Simulation summary

crystal & symmetry & case & method & remark & result \\
\hline
short-circuited MoN(0001)/Ga₀.₆₇Sc₀.₃₃N(0001)/MoN(0001) capacitor with a wurtzite film and Mo-terminated electrodes & - & 8 cation planes thick, ordered alloy with zigzag chains of the rarer cation, NiAs-type MoN strained to fit the film, single domain & r2SCAN+rVV10 & not checked against measurements & lower principal strain of the electrode to fit the film (positive if tensile) 0.3 %; higher principal strain of the electrode to fit the film (positive if tensile) 0.4 % \\
aluminum antimonide & F4̄3m & aluminum-site silicon, +1 charge state, 1 × 10²⁰ defects per cm³, excluding phonon scattering by free carriers & HSE06 (partly with r2SCAN force constants) + T-matrix and Boltzmann transport & the same calculation in r2SCAN missed its lab check on dopants that give free carriers; the defect's scattering is probably a little low & mean phonon-defect scattering rate (0.5 THz) 0.0043 ns⁻¹; mean phonon-defect scattering rate (1 THz) 0.097 ns⁻¹; mean phonon-defect scattering rate (1.5 THz) 1.4 ns⁻¹; mean phonon-defect scattering rate (2 THz) 11 ns⁻¹; mean phonon-defect scattering rate (3 THz) 18 ns⁻¹ \\
second transition state in the aqueous oxidation of the Si-Si bond of SiH2(SiH3)-SiH3 (a cluster model of silicon) by H2O2 with NH3 & - & 3 further explicit waters, etchant at 1 mol/L, its parts already together, multistep oxidation; at this point: Si-O forms, Si-Si breaks and O-O breaks & B3LYP-D4/C-PCM & - & Si-Si distance (bond to the leaving group) 2.460 Å; magnitude of the imaginary frequency 456 cm-1 \\
nickel monoaluminide & Pm3̄m & freestanding (100) thin film (t = 0.72 nm), 5 atomic layers thick, Al-terminated top and bottom, top side covered with 6.1 ordered O adatoms per nm², current in the [011] direction at 300 K & r²SCAN & not checked against measurements & ballistic conductance per width (Fermi level shifted by -0.2 eV) 7.53 G₀/nm; ballistic conductance per width (Fermi level shifted by -0.1 eV) 7.76 G₀/nm; ballistic conductance per width (Fermi level shifted by +0.1 eV) 8.82 G₀/nm; ballistic conductance per width (Fermi level shifted by +0.2 eV) 8.94 G₀/nm \\
a-In-Ga-O (cation ratio In:Ga = 2:1) & - & O atom (bonded to 2 In and 2 Ga; 2.91 Å from the defect) at interstitial H (charge +1; as a hydroxyl; nearest metals Ga at 2.5 Å, Ga at 2.6 Å, Ga at 2.6 Å, In at 2.8 Å and In at 2.9 Å) & LAK on r2SCAN geometries & such values missed their lab check; a learned potential made the glass & quadrupole coupling C_Q of ¹⁷O -2.22 MHz \\
aqueous cleavage of the Si-C bond of Si(OH)3-CH=CH2 (a cluster model of a low-k film, as made or after a plasma) by HF & - & 3 additional explicit water molecules, 1 M etchant, associative mechanism & PBE0-D3(BJ)/SMD//B3LYP-D4 & this method missed its lab check; the change with temperature is unreliable & log10 of the Eyring rate per bond in s⁻¹ (80 °C, 1 mol/L of etchant) -8.0 \\
zinc-blende indium arsenide & F4̄3m & indium-site beryllium, -1 charge state, 1 × 10²⁰ defects per cm³, excluding phonon scattering by free carriers & HSE06 (partly with r2SCAN force constants) + T-matrix and Boltzmann transport & the same calculation in r2SCAN missed its lab check on dopants that give free carriers; the defect's scattering is probably a little low & mean phonon-defect scattering rate from the force-constant change alone (0.5 THz) 0.021 ns⁻¹; mean phonon-defect scattering rate from the force-constant change alone (1 THz) 0.67 ns⁻¹; mean phonon-defect scattering rate from the force-constant change alone (1.5 THz) 11 ns⁻¹; mean phonon-defect scattering rate from the force-constant change alone (2 THz) 50 ns⁻¹ \\
ditungsten nitride & I4₁/amd & oxygen atoms randomly occupying nitrogen lattice sites, 36% of N sites, equivalent to 12.0 per 100 total lattice sites & PBEsol & - & density 17.6 g/cm³; volume change from the perfect crystal with as many sites (uncertain by 0.5 points or more) 1.1 % \\